DFT results

Task: estimate the WC result for Sr2AuP in Fm-3m.
Answer: average electron effective mass 0.13 m₀

Task: estimate the DFT (PBEsol) result for Sc3As2S in #71.
Answer: bulk modulus K 97 GPa

Q: What does DFT (r2SCAN) give for NaScSe2 in #160?
A: The lattice constant a is 3.904 Å, the c-axis lattice parameter is 21.25 Å, the calculated density is 4.013 g/cc, the ⟨d_NN⟩ is 2.788 Å and the average distance from Na to its 6 nearest neighbors is 3.024 Å.

Task: estimate the rVV10 result for ordered InSe0.5S2.5 in #1.
Answer: ΔH_f -0.4 eV/atom

Task: estimate the DFT (r2SCAN) result for ordered Na0.5Li0.5TaS2 in #164 (-1% biaxial strain in the (0001) plane).
Answer: lowest optical-branch frequency at the BZ center (negative for an imaginary mode) 46.04 cm⁻¹

Q: What does MACE-MPA-0 (machine-learned potential) give for Na2CrSnI6 in #146?
A: The elastic tensor component C44 is 9.59 GPa, the Hill-averaged Poisson ratio is 0.310, the speed of sound (longitudinal, polycrystalline) is 2.572 km/s, the polycrystalline transverse sound velocity is 1.349 km/s and the Θ_D (elastic) is 133.9 K.

Task: estimate the PBEsol0 result for AlNbO4 in #14.
Answer: calculated smallest direct gap 3.952 eV

Task: estimate the hybrid DFT (HSE06) result for TaNbCuAl3 in #160 (-2% uniaxial strain along [1-100]).
Answer: strain energy 6.156 meV atom⁻¹ and uniaxial stress (+ tensile, − compressive) -6.513 GPa

Q: What does r2SCAN-L give for Ga3N2As in #156?
A: The calculated E_g is 0.0 eV.

Task: estimate the DFT (r2SCAN) result for MgWO4 in #14 (remark: doubtful).
Answer: hole conductivity effective mass (directional harmonic mean) 3.534 m₀

Task: estimate the RPA@r2SCAN result for ZnTe in F-43m.
Answer: ΔH_f -0.6 eV/atom
As measured, it has a formation enthalpy of -120.5 kJ/mol (zincblende, 298 K).

Q: What does WC give for Ag2Bi2SeSF4 in #38 (remark: doubtful: it includes the strain energy of another functional's geometry)?
A: The enthalpy of mixing ΔH_mix from the Cmcm end members AgBiSF2 and AgBiSeF2 is 0.821 meV atom⁻¹.

Q: What does WC give for ordered Sr2MgSb1.5As0.5 in #8?
A: The calculated smallest direct gap is 1.127 eV.

Task: estimate the DFT (PBEsol) result for Sr2RuAlO6 in #225 (+1% biaxial strain in the (001) plane) (remark: not the ground state).
Answer: lowest optical-branch frequency at the BZ center (negative for an imaginary mode) -42.58 cm⁻¹

Q: What does B1WC give for BeZn4S5 in #119?
A: The calculated smallest direct gap is 3.595 eV.

Q: What does hybrid DFT (HSE06) give for Cs2ZnSiTe4 in #121?
A: The calculated E_g is 2.1 eV.